| crystal | case | theory | remark | adsorption energy for molecular (undissociated) adsorption, negative if favorable [eV] |
|---|---|---|---|---|
| methylated a-SiO₂ (SiOCH model) with 2.8 Si-CH₃ and 1.4 OH per nm² | diethyl disulfide adsorbed, surface cell area 1.45 nm² | HSE06-D3(BJ)//r2SCAN+rVV10 | not checked against measurements; one patch of a glass that a learned potential made; the slab may have a lower form | -0.88 |